Calculated properties

- hexagonal CdS, gadolinium-on-cadmium substitution: r2SCAN+rVV10 Q$_{Bader}$(Gd), q = +1 1.93 e